{"formula": "HfNb₄MoN₆", "sg": "R3", "xc": "r2SCAN meta-GGA", "ΔHf [eV per atom]": -1.26}